DFT results

* a-InGaZnO4 model prepared by cooling at 270 K/ps, Ga atom (bonded to 4 O; 3.24 Å from the defect) at interstitial H (charge -1; as H on metal; nearest metals In at 1.7 Å, Zn at 3.0 Å, Ga at 3.2 Å, Zn at 3.4 Å and Zn at 3.5 Å): r2SCAN (remark: not checked against measurements; a learned potential made the glass; usually not the lowest form at this charge; without the cell's charged background, about 0.2 eV higher per unit of positive charge; with the core hole its sign may differ) initial-state Ga 1s core-level binding energy shift relative to the Ga average in the defect-free film -0.14 eV, initial-state gallium 1s core-electron binding energy minus that of the same atom without the defect -0.03 eV